crystal & space group & case & method & remark & result \\
\hline
NbMoNi$_2$Al$_4$ & P-4m2, no. 115 & neutral Mo on the Al site (Mo$_{\mathrm{Al}}$) (next to 4 Al, 2 Mo, 2 Nb and 4 Ni), supercell size: 32 atoms, reference: pure elements & HSE & doubtful: it includes the strain energy of another functional's geometry & formation energy 0.92 eV \\
Li$_2$Sn$_2$Se$_3$ & P-1, no. 2 & Pb incorporated on the Sn sublattice (Pb$_{\mathrm{Sn}}$), substitution level 1/10 & HSE & doubtful: the cells may differ in a second way, such as a distortion that only some of them made, so their differences needn't come from the stated change & calculated widest gap near the Fermi level 0.818 eV; calculated gap between filled and empty levels 0.818 eV \\
FrSnAs & P63mc & (10-10) surface, 3.7 Å film & HSE & - & calculated band gap 0.93 eV \\
HgInCl & I4/mmm, no. 139 & - & rVV10 & - & elastic constant C33 31.16 GPa; elastic constant C44 5.32 GPa; Poisson's ratio (Hill average) 0.369 \\